- MgAl2Se4 [P-42m]: rMGGAC (remark: doubtful) directionally averaged hole effective mass (harmonic mean) 0.934 mₑ
- hexagonal YTeH [P63/mmc, #194]: DFT (PBEsol) directionally averaged hole effective mass (harmonic mean) 0.211 mₑ, shear modulus (VRH average) 59.33 GPa, E_VRH 140.9 GPa, C11 146.6 GPa, C12 37.38 GPa
- monoclinic PbCd3TeSSe2 [Cm, #8]: MS2 directionally averaged hole effective mass (harmonic mean) 0.763 mₑ
- AlPS4 [I-4]: r²SCAN+rVV10 (remark: doubtful) directionally averaged hole effective mass (harmonic mean) 0.932 mₑ